Simulation summary

a-SiO2 with an OH site density of 4.1 sites/nm², bis(tert-butylimido)bis(dimethylamido)molybdenum adsorbed, surface cell area 1.45 nm² by r2SCAN+rVV10 (remark: one patch of a glass that a learned potential made; the slab has a lower form) -> shift in the slab cell's dipole moment caused by adsorption (positive end towards vacuum counted as positive) 0.58 e Å, ZPE correction to the adsorption energy 0.07 eV, harmonic adsorption entropy at 250 °C and 1 bar -255 J/(mol K)